Calculated properties

Task: estimate the r²SCAN result for Au2Mn3Th (P6/mmm).
Answer: magnetic moment per atom 0.00 Bohr magnetons per atom

Task: estimate the r²SCAN result for ferrous sulfide (FeS) (C2/c).
Answer: magnetic moment per atom 0.00 Bohr magnetons per atom

Task: estimate the r²SCAN result for spinel MgLu2Se4.
Answer: magnetic moment per atom 0.00 Bohr magnetons per atom

Task: estimate the r²SCAN result for Ga3Cu5Cr2 (R3m).
Answer: magnetic moment per atom 0.00 Bohr magnetons per atom

Q: What does r²SCAN give for KBaZnFeO4 (P-1)?
A: The magnetic moment per atom is 0.00 Bohr magnetons per atom.

Q: What does r2SCAN+rVV10 give for digallium triselenide (Ga2Se3) (P3m1)?
A: The magnetic moment per atom is 0.00 Bohr magnetons per atom.

Task: estimate the r²SCAN result for Mn2TmCaC2 (P-4m2) (remark: 4f moments left out).
Answer: magnetic moment per atom 0.00 Bohr magnetons per atom

Q: What does HSE06 give for IrSnRb2O6 (Fm-3m)?
A: The magnetic moment per atom is 0.00 Bohr magnetons per atom.